Relaxed structures from a DFT study of B on Al's site at the Al core of the 30° Shockley partial in AlAs (F-43m)

They can include metastable forms and reference structures, such as a clean host or a free molecule. Learned potentials proposed many of the starting structures, and made any amorphous part.

The defect in the dipole's cell (Al287As288B, charge +2), relaxed in r2SCAN:
576
Lattice="21.4726 -19.6914 0.9582 20.3661 19.6914 -0.876 0 0 16.0645" pbc="T T T"
As 12.512 9.418 -0.374
Al 14.844 10.242 -0.262
Al 28.772 10.224 -0.315
As 17.216 6.144 -0.203
As 24.184 6.134 -0.167
Al 19.539 6.954 -0.168
Al 26.489 6.957 -0.215
As 19.511 9.412 -0.186
As 26.464 9.407 -0.229
Al 21.831 10.225 -0.179
As 14.865 12.716 -0.249
Al 17.203 13.518 -0.165
Al 24.147 13.499 -0.177
As 21.944 2.855 -0.083
Al 17.286 3.688 -0.134
Al 24.247 3.68 -0.101
As 21.832 12.684 -0.148
As 17.26 15.982 -0.086
As 24.167 15.957 -0.104
Al 19.598 16.81 -0.055
Al 15.242 0.415 0.042
Al 22.081 0.401 0.038
As 12.996 -0.463 0.128
Al 26.915 -2.862 0.241
Al 13.018 -2.926 0.281
As 29.343 -6.953 0.39
As 31.707 -3.608 0.398
Al 10.746 -6.311 0.464
Al 31.671 -6.101 0.483
As 10.78 -3.9 0.47
As 8.405 -7.026 0.591
Al 6.102 -2.905 0.709
Al 34.053 -2.822 0.827
As 6.143 -0.432 0.845
Al 3.904 0.442 0.949
As 41.228 -0.415 1.038
Al 38.921 0.42 1.09
As 34.192 -0.374 1.212
As 4.234 2.884 1.202
Al 6.596 3.683 1.271
As 6.652 6.145 1.373
Al 34.536 3.772 1.486
As 34.586 6.211 1.516
As 32.237 3.014 1.648
Al 8.999 6.93 1.555
Al 11.345 10.257 1.613
As 11.44 2.817 1.665
As 13.706 6.138 1.71
Al 29.959 6.989 1.655
As 29.946 9.434 1.671
As 9.594 -0.617 1.756
Al 13.764 3.678 1.786
As 20.706 6.135 1.849
As 27.662 6.147 1.781
Al 16.036 6.959 1.789
Al 23.021 6.951 1.842
As 16.017 9.423 1.758
As 22.991 9.407 1.827
Al 18.346 10.233 1.817
Al 25.304 10.222 1.788
As 18.359 12.696 1.846
As 25.297 12.676 1.816
As 18.459 2.863 1.898
As 25.417 2.858 1.91
Al 20.775 3.679 1.914
Al 27.706 3.695 1.864
Al 20.684 13.512 1.868
As 20.731 15.974 1.946
Al 23.054 16.804 1.929
As 23.274 -0.421 2.049
As 30.09 -0.434 1.961
Al 25.576 0.406 2.025
As 16.314 -0.414 2.104
Al 11.786 0.401 2.055
Al 18.619 0.41 2.061
As 18.746 -16.816 2.196
Al 21.07 -15.985 2.16
As 21.14 -13.526 2.242
As 21.087 -3.689 2.184
Al 16.443 -2.871 2.211
Al 23.403 -2.876 2.191
Al 16.532 -12.679 2.308
Al 23.466 -12.709 2.253
As 16.534 -10.229 2.331
As 23.491 -10.248 2.282
Al 18.85 -9.416 2.285
Al 25.819 -9.436 2.328
As 18.827 -6.961 2.268
As 25.813 -6.973 2.301
Al 14.184 -6.165 2.349
Al 21.144 -6.147 2.252
As 14.144 -3.707 2.308
As 28.1 -3.695 2.284
Al 30.418 -2.846 2.325
Al 32.216 0.667 2.306
Al 28.139 -6.157 2.374
Al 9.564 -3.019 2.396
As 30.494 -10.281 2.47
Al 11.896 -9.451 2.463
As 11.883 -7.006 2.495
As 32.84 -6.951 2.52
Al 7.242 -6.212 2.612
Al 35.182 -6.164 2.721
As 7.254 -3.761 2.667
Al 7.492 0.41 2.736
As 35.244 -3.7 2.806
Al 37.595 -2.885 2.899
As 2.824 -0.423 2.961
Al 0.532 0.422 3.009
As 37.81 -0.429 3.098
Al 35.522 0.386 3.188
As 7.815 2.82 3.265
As 35.666 2.863 3.436
Al 33.434 7.012 3.542
Al 10.186 3.586 3.607
As 10.179 6.071 3.592
As 12.511 9.413 3.643
Al 31.138 3.831 3.687
As 31.109 6.257 3.668
Al 12.509 6.934 3.696
Al 28.784 10.237 3.697
As 14.945 2.857 3.834
As 28.891 2.861 3.846
As 17.209 6.139 3.814
As 24.193 6.136 3.848
Al 19.535 6.953 3.849
Al 26.499 6.964 3.794
As 19.511 9.414 3.83
As 26.473 9.416 3.785
Al 14.846 10.228 3.76
Al 21.833 10.23 3.837
As 14.869 12.695 3.78
Al 24.16 13.511 3.839
As 21.951 2.858 3.931
Al 17.275 3.679 3.887
Al 24.253 3.681 3.911
As 21.841 12.693 3.868
Al 17.202 13.507 3.86
As 17.258 15.969 3.948
As 24.21 15.976 3.912
Al 28.996 0.39 4.007
Al 19.591 16.802 3.971
As 19.811 -0.417 4.063
As 26.703 -0.425 4.072
Al 15.09 0.409 4.08
Al 22.11 0.405 4.05
As 22.216 -16.811 4.161
Al 17.604 -15.982 4.221
Al 24.55 -15.985 4.175
As 17.615 -3.693 4.216
As 24.578 -3.699 4.221
Al 19.921 -2.872 4.184
As 12.752 -0.429 4.191
As 17.672 -13.522 4.297
As 24.625 -13.525 4.263
Al 19.99 -12.7 4.259
Al 26.96 -12.713 4.329
As 20.004 -10.241 4.29
As 26.994 -10.247 4.348
Al 22.325 -9.426 4.287
As 15.359 -6.97 4.342
As 22.309 -6.967 4.269
Al 24.632 -6.158 4.295
Al 17.668 -6.148 4.279
Al 12.961 -2.883 4.301
Al 26.895 -2.876 4.258
As 13.073 -10.245 4.442
Al 15.381 -9.42 4.351
As 29.345 -6.954 4.403
As 31.707 -3.594 4.39
Al 29.329 -9.434 4.454
Al 10.692 -6.149 4.487
Al 31.671 -6.092 4.492
As 10.647 -3.659 4.5
As 8.399 -7.002 4.606
Al 6.171 -2.905 4.722
Al 34.084 -2.861 4.813
As 6.419 -0.437 4.815
Al 4.074 0.41 4.941
Al 32.284 0.673 4.907
As 41.219 -0.426 5.081
Al 38.939 0.421 5.136
As 34.421 -0.444 5.224
As 4.259 2.867 5.21
Al 6.61 3.67 5.27
As 6.66 6.136 5.378
Al 34.577 3.775 5.462
As 34.601 6.215 5.525
Al 9.002 6.927 5.564
Al 11.343 10.256 5.626
As 11.395 2.787 5.706
As 32.292 3.003 5.664
As 13.693 6.119 5.731
Al 29.947 7.022 5.689
As 29.942 9.459 5.701
Al 13.739 3.652 5.812
Al 27.711 3.694 5.832
As 27.662 6.149 5.796
Al 16.027 6.947 5.809
As 16.014 9.413 5.783
As 22.991 9.405 5.841
Al 18.344 10.227 5.836
Al 25.305 10.217 5.802
As 25.293 12.67 5.835
As 18.465 2.864 5.911
As 25.419 2.859 5.925
Al 20.779 3.679 5.927
As 20.709 6.135 5.863
Al 23.024 6.949 5.854
As 18.36 12.69 5.868
Al 20.685 13.51 5.884
Al 23.058 16.808 5.937
As 30.297 -0.361 6.017
Al 18.635 0.411 6.047
As 20.735 15.973 5.965
As 16.336 -0.419 6.059
As 23.255 -0.423 6.088
Al 25.549 0.406 6.062
As 18.749 -16.811 6.211
Al 21.07 -15.98 6.179
As 21.083 -3.69 6.208
Al 16.445 -2.874 6.212
Al 23.397 -2.878 6.211
As 21.142 -13.522 6.259
Al 16.544 -12.674 6.319
Al 23.466 -12.699 6.27
As 23.493 -10.239 6.299
Al 18.853 -9.413 6.304
Al 25.822 -9.429 6.345
As 18.827 -6.958 6.291
As 25.821 -6.964 6.316
Al 14.19 -6.166 6.35
Al 21.143 -6.147 6.272
As 14.146 -3.711 6.286
As 28.124 -3.675 6.291
Al 30.444 -2.807 6.32
Al 11.658 0.387 6.273
As 16.539 -10.224 6.352
Al 11.897 -9.446 6.447
As 11.886 -7.004 6.443
Al 28.149 -6.144 6.384
As 30.495 -10.284 6.484
As 32.836 -6.952 6.532
Al 7.239 -6.228 6.642
Al 9.537 -3.016 6.633
Al 35.181 -6.177 6.744
As 7.232 -3.78 6.721
As 35.236 -3.712 6.83
Al 37.588 -2.89 6.925
As 2.849 -0.415 6.923
Al 0.549 0.42 7.007
Al 7.361 0.435 6.957
As 37.808 -0.43 7.149
Al 35.547 0.45 7.203
As 9.537 -0.609 7.254
As 7.777 2.855 7.302
As 35.686 2.898 7.445
Al 33.437 7.024 7.543
Al 10.164 3.605 7.637
Al 31.114 3.792 7.649
As 10.171 6.085 7.611
As 31.123 6.224 7.678
Al 12.506 6.938 7.712
As 12.511 9.416 7.657
Al 28.775 10.222 7.73
As 14.967 2.858 7.847
As 17.215 6.144 7.83
Al 26.494 6.956 7.807
As 19.511 9.412 7.846
As 26.466 9.406 7.803
Al 14.845 10.233 7.783
As 14.866 12.706 7.81
As 21.948 2.856 7.95
As 28.865 2.891 7.855
Al 17.285 3.688 7.898
Al 24.252 3.679 7.924
As 24.188 6.133 7.866
Al 19.539 6.954 7.863
Al 21.832 10.225 7.852
As 21.833 12.684 7.885
Al 17.203 13.51 7.88
Al 24.148 13.498 7.855
As 24.168 15.956 7.93
Al 29.039 0.447 7.964
As 17.259 15.976 7.973
Al 19.599 16.806 7.993
As 19.778 -0.413 8.091
As 26.759 -0.419 8.075
Al 15.241 0.416 8.074
Al 22.089 0.403 8.082
As 22.222 -16.812 8.175
Al 17.632 -15.973 8.241
Al 24.559 -15.988 8.183
As 17.599 -3.686 8.235
As 24.59 -3.691 8.235
Al 19.91 -2.868 8.204
As 12.995 -0.462 8.159
As 17.68 -13.517 8.312
As 24.627 -13.527 8.273
Al 19.997 -12.696 8.277
Al 26.964 -12.724 8.34
As 20.01 -10.238 8.307
Al 22.331 -9.422 8.305
As 22.317 -6.963 8.285
Al 24.639 -6.152 8.31
Al 17.659 -6.143 8.297
Al 13.018 -2.925 8.314
Al 26.91 -2.875 8.262
As 26.994 -10.254 8.363
Al 15.372 -9.414 8.367
As 15.344 -6.961 8.362
As 29.338 -6.96 8.417
As 31.685 -3.612 8.401
As 13.055 -10.221 8.456
Al 29.328 -9.441 8.469
Al 10.746 -6.31 8.499
Al 31.665 -6.109 8.508
As 10.78 -3.899 8.503
As 8.407 -7.027 8.63
Al 6.103 -2.906 8.741
Al 34.044 -2.899 8.822
As 6.143 -0.433 8.881
Al 3.904 0.441 8.989
As 41.236 -0.419 9.11
As 34.317 -0.432 9.161
Al 38.933 0.417 9.18
As 4.233 2.884 9.238
Al 6.595 3.683 9.304
As 6.652 6.144 9.407
Al 34.602 3.784 9.469
As 34.595 6.216 9.532
Al 32.248 0.661 9.561
Al 8.998 6.929 9.588
Al 11.344 10.254 9.644
As 11.44 2.817 9.697
As 32.279 3.036 9.671
As 13.705 6.138 9.743
Al 29.965 6.978 9.715
As 29.95 9.425 9.725
As 9.595 -0.617 9.787
Al 13.763 3.678 9.818
As 27.662 6.156 9.815
Al 16.036 6.956 9.825
As 16.019 9.419 9.8
Al 25.304 10.221 9.818
As 25.299 12.675 9.847
As 18.458 2.862 9.929
As 25.419 2.858 9.941
Al 20.773 3.68 9.943
Al 27.698 3.71 9.853
As 20.705 6.135 9.88
Al 23.019 6.952 9.87
As 22.991 9.407 9.857
Al 18.348 10.229 9.853
As 18.362 12.691 9.885
Al 20.687 13.508 9.903
As 20.736 15.969 9.987
Al 23.058 16.802 9.966
As 16.311 -0.415 10.137
As 23.293 -0.417 10.097
As 30.179 -0.412 10.059
Al 11.786 0.402 10.087
Al 18.614 0.41 10.093
Al 25.601 0.409 10.079
As 18.756 -16.815 10.236
Al 21.08 -15.984 10.2
As 21.093 -3.686 10.22
Al 16.442 -2.872 10.245
Al 23.411 -2.873 10.227
As 21.142 -13.525 10.278
Al 16.545 -12.676 10.331
Al 23.469 -12.706 10.287
As 23.493 -10.244 10.316
Al 18.854 -9.413 10.317
As 18.83 -6.958 10.302
As 25.817 -6.966 10.333
Al 21.148 -6.144 10.286
As 14.143 -3.708 10.341
As 28.109 -3.683 10.31
As 16.537 -10.227 10.362
Al 25.821 -9.432 10.36
Al 14.184 -6.166 10.383
Al 28.145 -6.154 10.401
Al 9.565 -3.018 10.428
Al 30.437 -2.873 10.353
As 30.493 -10.281 10.504
Al 11.898 -9.453 10.499
As 11.883 -7.008 10.53
As 32.834 -6.952 10.549
Al 7.242 -6.211 10.646
As 7.255 -3.76 10.7
Al 35.169 -6.15 10.768
Al 7.496 0.412 10.767
As 35.201 -3.665 10.868
Al 37.566 -2.886 10.942
As 2.827 -0.424 11.005
Al 0.537 0.421 11.064
As 37.689 -0.417 11.168
Al 35.406 0.48 11.251
As 7.817 2.821 11.297
As 35.671 2.91 11.466
Al 10.188 3.588 11.639
As 10.181 6.073 11.625
Al 33.444 6.988 11.571
Al 31.109 3.73 11.731
As 31.137 6.169 11.718
Al 12.51 6.936 11.729
As 12.511 9.415 11.675
Al 28.781 10.239 11.736
As 17.21 6.136 11.847
Al 26.49 6.968 11.825
As 26.47 9.419 11.817
Al 14.843 10.237 11.795
As 14.863 12.71 11.818
As 14.944 2.856 11.866
As 28.845 2.901 11.88
Al 17.275 3.677 11.919
Al 24.246 3.686 11.938
As 24.187 6.139 11.878
Al 19.535 6.951 11.881
As 19.513 9.411 11.863
Al 21.834 10.228 11.869
As 21.845 12.689 11.9
Al 17.201 13.512 11.892
Al 24.163 13.509 11.871
As 24.216 15.973 11.944
As 21.947 2.858 11.96
As 17.249 15.977 11.98
Al 19.585 16.803 12.003
As 19.806 -0.419 12.094
As 26.788 -0.412 12.122
Al 15.087 0.408 12.112
Al 22.103 0.405 12.081
Al 29.067 0.48 12.069
As 22.219 -16.811 12.202
Al 24.554 -15.983 12.211
As 17.613 -3.697 12.248
Al 19.92 -2.874 12.218
As 12.749 -0.43 12.223
Al 17.632 -15.971 12.259
As 17.669 -13.517 12.331
As 24.625 -13.524 12.298
Al 19.992 -12.695 12.294
As 20.006 -10.237 12.323
Al 22.33 -9.42 12.321
As 22.318 -6.959 12.303
Al 17.666 -6.153 12.312
Al 24.644 -6.147 12.33
As 24.601 -3.685 12.257
Al 12.959 -2.884 12.334
Al 26.925 -2.869 12.298
Al 26.959 -12.713 12.364
As 26.992 -10.246 12.382
Al 15.377 -9.432 12.384
As 15.356 -6.98 12.375
As 29.335 -6.956 12.437
As 31.665 -3.63 12.425
As 13.07 -10.266 12.474
Al 29.326 -9.437 12.489
Al 10.691 -6.15 12.521
Al 31.662 -6.123 12.53
As 10.647 -3.661 12.533
As 8.398 -7.001 12.641
Al 6.174 -2.903 12.753
As 6.428 -0.436 12.847
Al 33.973 -2.813 12.854
Al 4.087 0.411 12.973
As 41.173 -0.421 13.115
As 33.982 -0.283 13.227
Al 38.881 0.425 13.182
As 4.264 2.868 13.244
Al 6.614 3.673 13.303
As 6.662 6.138 13.41
Al 34.551 3.712 13.51
B 32.228 0.702 13.645
As 34.563 6.159 13.566
Al 9.004 6.93 13.597
As 32.269 2.743 13.706
As 11.397 2.787 13.739
Al 29.953 6.995 13.72
As 29.944 9.437 13.725
Al 11.347 10.258 13.66
Al 13.74 3.653 13.845
As 13.694 6.12 13.763
As 27.653 6.162 13.827
Al 16.028 6.947 13.84
As 16.015 9.413 13.81
Al 25.302 10.217 13.836
As 18.464 2.862 13.942
Al 27.677 3.717 13.89
As 20.707 6.134 13.895
Al 23.02 6.95 13.888
As 22.99 9.405 13.874
Al 18.346 10.227 13.866
As 18.363 12.69 13.895
As 25.293 12.669 13.869
Al 20.688 13.509 13.913
As 25.4 2.86 13.952
Al 20.777 3.679 13.959
As 20.74 15.971 13.989
Al 23.061 16.808 13.965
As 16.331 -0.422 14.09
As 23.257 -0.424 14.107
As 30.469 -0.271 14.06
Al 18.628 0.409 14.076
Al 25.551 0.408 14.086
Al 21.07 -15.978 14.217
As 21.085 -3.693 14.239
Al 16.442 -2.877 14.243
Al 23.401 -2.878 14.244
As 18.742 -16.811 14.255
As 21.14 -13.519 14.294
Al 23.467 -12.693 14.304
As 23.499 -10.231 14.332
Al 18.842 -9.426 14.337
As 18.822 -6.968 14.323
Al 21.141 -6.151 14.305
As 14.144 -3.716 14.318
As 28.168 -3.623 14.337
Al 11.659 0.388 14.306
Al 16.519 -12.706 14.357
As 16.523 -10.25 14.385
Al 25.83 -9.414 14.379
As 25.839 -6.942 14.352
Al 14.188 -6.172 14.382
Al 28.172 -6.114 14.425
Al 30.514 -2.789 14.394
As 30.497 -10.28 14.517
Al 11.896 -9.458 14.48
As 11.885 -7.014 14.474
As 32.836 -6.949 14.569
Al 7.237 -6.223 14.674
Al 9.537 -3.015 14.666
Al 35.167 -6.128 14.764
As 7.232 -3.777 14.754
As 35.197 -3.639 14.848
Al 37.562 -2.87 14.945
As 2.85 -0.415 14.945
Al 0.55 0.422 15.021
Al 7.366 0.436 14.99
As 37.656 -0.402 15.15
As 9.539 -0.608 15.288
Al 35.357 0.483 15.297
As 7.78 2.856 15.334
As 35.65 2.91 15.513
As 10.173 6.086 15.643
Al 33.426 7.004 15.591
Al 10.166 3.606 15.669
Al 31.097 3.722 15.717
As 31.124 6.17 15.687
Al 12.507 6.94 15.745
As 14.967 2.858 15.879
As 28.83 2.896 15.888
Al 29.039 0.467 16.011
As 19.772 -0.415 16.116
As 26.755 -0.411 16.078
As 22.224 -16.812 16.205
Al 24.56 -15.985 16.213
Al 19.906 -2.871 16.233
Al 17.61 -15.974 16.279
As 24.628 -13.525 16.304
Al 19.987 -12.698 16.31
As 20.006 -10.24 16.339
Al 22.328 -9.423 16.337
As 22.317 -6.963 16.317
Al 17.655 -6.148 16.328
Al 24.641 -6.149 16.343
As 17.596 -3.69 16.265
As 24.595 -3.688 16.267
As 17.666 -13.52 16.35
Al 26.966 -12.721 16.371
As 26.997 -10.251 16.395
Al 15.366 -9.424 16.4
As 15.341 -6.969 16.393
As 13.05 -10.238 16.488
Al 29.329 -9.436 16.501
